Computed values

We ran DFT (r2SCAN) on an O atom (bonded to 2 In and 1 Ga; to 2 In, 1 Ga and 1 Zn without the defect; 3.75 Å from the defect) at interstitial H (charge -1; as H on metal; nearest metals Ga at 1.6 Å, Zn at 2.0 Å, Ga at 2.8 Å, In at 3.0 Å and Ga at 3.3 Å) in non-crystalline InGaZnO4 (remark: such values missed their lab check; a learned potential made the glass; usually not the lowest form at this charge; includes a lasting rearrangement of the glass) and found that its oxygen-17 quadrupolar coupling C_Q is 4.91 MHz and its quadrupolar asymmetry parameter η_Q is 0.33.